According to TM, PtNi3CuAl3 in P4mm has a density of electronic states g(E) within roughly 0.4 eV on either side of the Fermi level of 0.433 states/eV per atom.